[r2SCAN+rVV10] Pd4V2Si3 [#38]: calculated bandgap = 0.00 eV